Ga₃B₂NP₄ (11-20) surface in R3m, 3.4 Å slab; DFT (PBEsol); electron affinity: 3.9 eV
ordered AlP₀.₈Sb₀.₂ (100) surface in I-4, 4.4 Å slab; rev-vdW-DF2; electron affinity: 5.0 eV